Compound, Space group, System, Theory, Result
MgTiPd14, #123, -, r2SCAN meta-GGA, volume 14.9 Å³ per atom
RbLiPaSe3, #63, -, r2SCAN+rVV10, mean electron effective mass 7.20 electron masses
Cu3Si, I4/mmm, -, r2SCAN meta-GGA, interband ε2 (0.5 eV) 30; interband ε2 (0.75 eV) 18; interband ε2 (1 eV) 18; interband ε2 (1.25 eV) 19; interband ε2 (1.5 eV) 16; interband ε2 (2 eV) 13
ZnGa3ON3, #1, -, r2SCAN + SOC, valence spin splitting 0.00 meV; conduction spin splitting 0.00 meV
Cs2WBr4F2, C2/m, -, r2SCAN+U+rVV10, net magnetic moment 0.00 μB per atom
Ba3Pt2Sb3, Cmcm, -, r2SCAN+rVV10, interband ε2 (3 eV) 12; interband ε2 (5 eV) 7.1
LaAu9In2, #166, -, r2SCAN meta-GGA, mean Bader basin volume (La) 22.2 Å³; mean Bader basin volume (Au) 20.3 Å³; mean Bader basin volume (In) 21.2 Å³
orthorhombic Y2TiO5, #62, -, r2SCAN meta-GGA, electron mass (along b) 1.5 m_e; electron mass (along c) 1.8 m_e
NaMnCrCl6, #163, -, r2SCAN+U, Curie temperature 4.3 K; mean field temperature 12 K; Curie Weiss temperature 10 K; magnon bandwidth 3.2 meV
NaLaCoWO6, #4, -, r2SCAN+U, calculated least direct gap 2.84 eV; calculated band gap with spin-orbit coupling 2.78 eV
Y2MoO6, I41/acd, -, r2SCAN meta-GGA, "electrons per atom (filled shells, Y 4d) 1.1; band centre from the valence band top (filled shells, Y 4d) -2.37 eV; electrons per atom (filled shells, Mo 4d) 3.4; band centre from the valence band top (filled shells, Mo 4d) -4.87 eV; electrons per atom (filled shells, O 2p) 4.8; band centre from the valence band top (filled shells, O 2p) -2.47 eV"
SnP4O11, #64, 119Sn Mössbauer parameters, r2SCAN meta-GGA, isomer shift against CaSnO3 or SnO2 (Sn) 4.18 mm/s; quadrupole splitting (Sn) 0.91 mm/s; field gradient Vzz (Sn) -11.0 ×10²¹ V/m²; field gradient's asymmetry (Sn) 0.06
PrC6N9, #63, -, r2SCAN meta-GGA, mean Bader charge (Pr) 2.35 e; mean Bader charge (C) 1.79 e; mean Bader charge (N) -1.45 e
C14H10Cl2N4, #15, -, r2SCAN+rVV10, hole mass (at 11° from a) 8.7 m_e; hole mass (at 11° from the normal to the ab plane) 19 m_e; hole mass (along b) 30 m_e
LaAu2GaSi, #129, -, r2SCAN meta-GGA, wavelength (dip in reflectance) 720 nm; reflectance (dip in reflectance) 45 %
CuNiRhF6, #102, -, r2SCAN+U, net magnetic moment 0.22 μB per atom
C19H15OP, #2, -, r2SCAN+rVV10, distance to the next valence band 0.04 eV
Rh3PdIn4, R-3m, -, r2SCAN meta-GGA, plasma frequency 4.95 eV; rms Fermi velocity 4.66 ×10⁵ m/s; resistivity times mean free path 11.0 ×10⁻¹⁶ Ω m²; lowest plasma frequency 4.68 eV; highest plasma frequency 5.08 eV; resistivity times mean free path along best axis 10.4 ×10⁻¹⁶ Ω m²
Sr2CdZnO2S2, #156, -, HSE06 hybrid DFT, calculated band gap 3.20 eV
Tl2AgPbBr6, #14, -, r2SCAN+rVV10, "electrons per atom (filled shells, Tl 6s) 2.0; band centre from the Fermi level (filled shells, Tl 6s) -3.72 eV; electrons per atom (filled shells, Tl 6p) 0.8; electrons per atom (filled shells, Ag 4d) 9.7; band centre from the Fermi level (filled shells, Ag 4d) -3.06 eV; electrons per atom (filled shells, Pb 6s) 1.8"
ZrNb2C3, Immm, -, r2SCAN meta-GGA, wavelength (dip in reflectance) 520 nm; reflectance (dip in reflectance) 30 %
FeRuO4, #109, -, r2SCAN+U shifted to the HSE06 gap, refractive index at 589 nm (across c) 3.92; refractive index at 589 nm (along c) 3.72
BaSrLaNbO6, #16, -, r2SCAN + SOC, valence spin splitting 2 meV; conduction spin splitting 0.00 meV
K4Sr2TiAs4, Cc, -, r2SCAN+rVV10, field gradient Vzz (Ti) -0.96 ×10²¹ V/m²; field gradient's asymmetry (Ti) 0.12; quadrupole coupling size (Ti) 5.75 MHz; highest NQR line (Ti) 1.23 MHz
Mn7O12, #204, -, HSE06 hybrid DFT, calculated band gap 0.00 eV
Zr2TiAl, Fm-3m, -, r2SCAN meta-GGA, elastic constant (C11) 129 GPa; elastic constant (C12) 90.6 GPa; elastic constant (C44) 67.6 GPa
TmAgP2Se6, P-31c, -, r2SCAN+rVV10 shifted to the HSE06 gap, refractive index at long wavelengths 2.66; electronic permittivity 7.10; refractive index at 589 nm 2.91; birefringence at long wavelengths 0.296; birefringence at 589 nm 0.382; onset of direct absorption at 1 per μm 2.65 eV
RbBe4(BO3)3, Pnma, -, r2SCAN meta-GGA, mean Bader charge (Rb) 0.89 e; mean Bader charge (Be) 1.76 e; mean Bader charge (B) 2.42 e; mean Bader charge (O) -1.69 e
Sr2AlPaO6, #14, -, r2SCAN + SOC, r2SCAN gap with the coupling 3.56 eV
YNiCuSn, #216, -, r2SCAN meta-GGA, shear modulus 39.5 GPa; Young's modulus 106 GPa; Poisson ratio 0.34; density 7.94 g/cm³; hydrostatic bulk modulus 110 GPa; universal anisotropy index 0.06
CsLiSeO3·2H2O, #8, -, r2SCAN meta-GGA, volume 13.3 Å³ per atom
Pa2N2Po, #139, -, r2SCAN meta-GGA, states at the Fermi level 0.83 per eV per atom